Computed values

tetragonal potassium sodium iridium oxide (KNa2IrO4) (I-4, #82) by DFT-r2SCAN → distance between the nearest iridium and oxygen atoms 1.85 Å, distance between the nearest sodium and oxygen atoms 2.31 Å, distance between the nearest potassium and oxygen atoms 2.68 Å
rhombohedral neptunium zirconium nitride (NpZr3N6) (R-3, #148) by DFT-r2SCAN → distance between the nearest neptunium and nitrogen atoms 2.12 Å, distance between the nearest zirconium and nitrogen atoms 2.12 Å
orthorhombic calcium zinc bismuth antimonide (Ca2ZnBiSb) (Cmc21, #36) by r²SCAN+rVV10 → distance between the nearest zinc and antimony atoms 2.76 Å, distance between the nearest zinc and bismuth atoms 2.77 Å, distance between the nearest calcium and antimony atoms 3.14 Å, distance between the nearest calcium and bismuth atoms 3.16 Å
monoclinic KPb(CO3)2 (C2/c, #15) by DFT-r2SCAN → distance between the nearest carbon and oxygen atoms 1.27 Å, distance between the nearest lead and oxygen atoms 2.36 Å, distance between the nearest potassium and oxygen atoms 2.75 Å
ReClF3 (P-1) by r²SCAN+rVV10 → distance between the nearest rhenium and fluorine atoms 1.85 Å, distance between the nearest rhenium and chlorine atoms 2.20 Å
monoclinic Fe2(PO4)Cl (C2/c, #15) by r²SCAN+U → distance between the nearest phosphorus and oxygen atoms 1.50 Å, distance between the nearest iron and oxygen atoms 1.93 Å, distance between the nearest iron and chlorine atoms 2.47 Å
hexagonal Zr6BBi2 (P-62m, #189) by DFT-r2SCAN → distance between the nearest zirconium and boron atoms 2.57 Å, distance between the nearest zirconium and bismuth atoms 3.04 Å
tetragonal francium manganese fluoride (Fr3MnF6) (I4/mmm, #139) by r²SCAN+U → distance between the nearest manganese and fluorine atoms 1.87 Å, distance between the nearest francium and fluorine atoms 2.87 Å
tetragonal calcium chromium iron phosphide (CaCrFeP2) (I-4m2, #119) by DFT-r2SCAN → distance between the nearest chromium and phosphorus atoms 2.32 Å, distance between the nearest iron and phosphorus atoms 2.32 Å, distance between the nearest calcium and phosphorus atoms 3.13 Å
rhombohedral Sr2LaNi9 intermetallic (R-3m, #166) by DFT-r2SCAN → shortest Ni–Ni distance 2.41 Å, distance between the nearest lanthanum and nickel atoms 2.92 Å, distance between the nearest strontium and nickel atoms 2.97 Å
Ti5Ru6Sb (Immm) by DFT-r2SCAN → distance between the nearest titanium and ruthenium atoms 2.64 Å, distance between the nearest ruthenium and antimony atoms 2.69 Å
triclinic CaNpO2(SeO3)2 (P-1, #2) by DFT-r2SCAN → distance between the nearest selenium and oxygen atoms 1.67 Å, distance between the nearest neptunium and oxygen atoms 1.76 Å, distance between the nearest calcium and oxygen atoms 2.32 Å
trigonal HoYCBr2 (P3m1, #156) by r²SCAN+rVV10 → distance between the nearest holmium and carbon atoms 2.52 Å, distance between the nearest yttrium and carbon atoms 2.54 Å, distance between the nearest holmium and bromine atoms 2.88 Å, distance between the nearest yttrium and bromine atoms 2.89 Å
cubic copper iron oxide (Cu5FeO8) (F-43m, #216) by r²SCAN+U → distance between the nearest iron and oxygen atoms 1.89 Å, distance between the nearest copper and oxygen atoms 1.93 Å
monoclinic Mg5In6 intermetallic (C2/m, #12) by DFT-r2SCAN → distance between the nearest magnesium and indium atoms 3.06 Å
monoclinic NiRh2Pt6 intermetallic (C2/m, #12) by DFT-r2SCAN → distance between the nearest nickel and platinum atoms 2.64 Å, distance between the nearest rhodium and platinum atoms 2.67 Å
triclinic C12H8ClNO2S2 (P-1, #2) by r²SCAN+rVV10 → distance between the nearest carbon and hydrogen atoms 1.08 Å, distance between the nearest oxygen and nitrogen atoms 1.23 Å, shortest C–C distance 1.38 Å, distance between the nearest carbon and chlorine atoms 1.74 Å, distance between the nearest carbon and sulfur atoms 1.78 Å
GdPd (Cmcm) by DFT-r2SCAN → shortest Pd–Pd distance 2.91 Å, distance between the nearest gadolinium and palladium atoms 2.95 Å
orthorhombic Y3Ir2Al9 intermetallic (Immm, #71) by DFT-r2SCAN → distance between the nearest iridium and aluminum atoms 2.55 Å, shortest Al–Al distance 2.57 Å, distance between the nearest yttrium and iridium atoms 3.05 Å, distance between the nearest yttrium and aluminum atoms 3.09 Å
trigonal BaBiAsO6 (P312, #149) by DFT-r2SCAN → distance between the nearest arsenic and oxygen atoms 1.86 Å, distance between the nearest bismuth and oxygen atoms 2.11 Å, distance between the nearest barium and oxygen atoms 2.71 Å
rhombohedral thallium iron titanium oxide (Tl2FeTiO6) (R3, #146) by r²SCAN+U → distance between the nearest titanium and oxygen atoms 1.89 Å, distance between the nearest iron and oxygen atoms 2.00 Å, distance between the nearest thallium and oxygen atoms 2.19 Å
KHg2FeCl8 (P-1) by r²SCAN+U+rVV10 → distance between the nearest iron and chlorine atoms 2.32 Å, distance between the nearest mercury and chlorine atoms 2.43 Å, distance between the nearest potassium and chlorine atoms 3.05 Å
orthorhombic Mg6RhPd5 intermetallic (Cmmm, #65) by DFT-r2SCAN → distance between the nearest magnesium and rhodium atoms 2.69 Å, distance between the nearest magnesium and palladium atoms 2.71 Å
ZrRhCu2 (I4/mmm) by DFT-r2SCAN → shortest Cu–Cu distance 2.65 Å, distance between the nearest zirconium and rhodium atoms 2.65 Å
Ca3Y2UAs6 (C2/m) by r²SCAN+rVV10 → distance between the nearest uranium and arsenic atoms 2.76 Å, distance between the nearest yttrium and arsenic atoms 2.90 Å, distance between the nearest calcium and arsenic atoms 2.96 Å
monoclinic rubidium potassium thallium chloride (RbK2TlCl4) (P2/m, #10) by r²SCAN+rVV10 → distance between the nearest potassium and chlorine atoms 3.11 Å, distance between the nearest thallium and chlorine atoms 3.21 Å, distance between the nearest rubidium and chlorine atoms 3.23 Å
trigonal yttrium scandium osmium oxide (YScOsO6) (P-31c, #163) by DFT-r2SCAN → distance between the nearest osmium and oxygen atoms 1.92 Å, distance between the nearest scandium and oxygen atoms 2.09 Å, distance between the nearest yttrium and oxygen atoms 2.29 Å
monoclinic TlPuO(AsO4) (C2/c, #15) by DFT-r2SCAN → distance between the nearest arsenic and oxygen atoms 1.69 Å, distance between the nearest plutonium and oxygen atoms 2.09 Å, distance between the nearest thallium and oxygen atoms 2.65 Å
hexagonal NdHoH2Cl4 (P-6m2, #187) by r²SCAN+rVV10 → distance between the nearest holmium and hydrogen atoms 2.19 Å, distance between the nearest neodymium and hydrogen atoms 2.19 Å, distance between the nearest holmium and chlorine atoms 2.78 Å, distance between the nearest neodymium and chlorine atoms 2.85 Å
monoclinic manganese titanium oxide (Mn5TiO12) (C2/m, #12) by r²SCAN+U+rVV10 → distance between the nearest manganese and oxygen atoms 1.90 Å, distance between the nearest titanium and oxygen atoms 1.96 Å
monoclinic cesium sodium titanium sulfide (CsNaTiS3) (C2/c, #15) by r²SCAN+rVV10 → distance between the nearest titanium and sulfur atoms 2.19 Å, distance between the nearest sodium and sulfur atoms 2.73 Å, distance between the nearest cesium and sulfur atoms 3.42 Å
rhombohedral palladium titanium sulfide (PdTi3S6) (R-3, #148) by DFT-r2SCAN → distance between the nearest titanium and sulfur atoms 2.40 Å, distance between the nearest palladium and sulfur atoms 2.51 Å